DFT results

Within hybrid DFT (HSE06), trigonal AlPaTiO6 in P-31c, #163 is found to have a computed minimum vertical gap between the valence and conduction bands of 4.55 eV, a computed band gap with SOC of 4.44 eV and a computed minimum direct band gap with spin-orbit coupling of 4.50 eV.
monoclinic Rb6OI2Cl2 in C2/m, #12 was studied in r2SCAN+rVV10, where its computed minimum vertical gap between the valence and conduction bands equals 1.74 eV and its computed band gap with SOC equals 1.74 eV.
Within hybrid DFT (HSE06), C6H4CdN2O4S3 in P212121 is found to have a computed minimum vertical gap between the valence and conduction bands of 4.11 eV and a computed band gap with SOC of 3.95 eV.
Within hybrid DFT (HSE06), monoclinic PbMnO3 in P2/c, #13 is found to have a computed minimum vertical gap between the valence and conduction bands of 0.15 eV.
Na3Bi3PaSe8 in R-3m was studied in r2SCAN+rVV10, where its computed minimum vertical gap between the valence and conduction bands equals 0.39 eV and its computed band gap with SOC equals 0.00 eV.
monoclinic Ag(O2)F2 in C2/m, #12 was studied in r2SCAN+rVV10, where its computed minimum vertical gap between the valence and conduction bands equals 0.60 eV.
Within hybrid DFT (HSE06), monoclinic NpH2Br8 in C2/m, #12 is found to have a computed minimum vertical gap between the valence and conduction bands of 1.78 eV.
Within hybrid DFT (HSE06), monoclinic Li2TlCrF6 in C2/c, #15 is found to have a computed minimum vertical gap between the valence and conduction bands of 5.24 eV and a computed band gap with SOC of 5.09 eV.